r2SCAN+rVV10 predicts that the reaction Al(CH3)3(g) → Al(CH3)2* + CH3* (dissociative adsorption) at the two atoms of one dimer (bare Si and bare Si) on (2×1)-reconstructed Si(001) slab with the remaining surface sites capped by Cl atoms (computational cell spanning 2.36 nm^2) has a d_Al–Si (newly formed bond, final state) of 2.50 Å and a d_C–Si (newly formed bond, final state) of 1.88 Å.